- Rb2SeBr4 (No. 139), under biaxial strain of +2% in the (110) plane: PBEsol calculated energy gap 1.78 eV